Calculated properties

amorphous InGaZnO$_4$, O atom (bonded to 3 In and 1 Zn; 3.33 Å from the defect) at an O vacancy (charge 0; the missing O was bonded to 3 In and 1 Ga; nearest metals In at 1.8 Å, In at 2.0 Å, In at 2.2 Å, Ga at 2.4 Å and Ga at 3.3 Å) | LAK on r²SCAN geometries (remark: such values missed their lab check; a learned potential made the glass) | quadrupole coupling C_Q of ¹⁷O: -2.44 MHz